Calculated properties

According to r²SCAN, cubic Lu6Ga2N (space group Fm-3m, #225) has a N(E) within ~0.2 eV of EF of 0.822 states/eV per atom, a G_Hill of 46.55 GPa, a VRH Young's modulus of 115.5 GPa, a C11 of 125.4 GPa, a C12 of 48.86 GPa and a C44 of 53.09 GPa.